Calculated properties

PBE0 run on rutile-type ZrO2 (space group P42/mnm), N substituting for O, 1 in 16 finished: calculated occupied-unoccupied gap = 3.361 eV, M_tot per cell = 1 μ_B, largest atomic spin magnetic moment = 0.665 μ_B
MS2 run on Cd2S3TeZn2 (space group P3m1, no. 156) finished: calculated occupied-unoccupied gap = 0.000 eV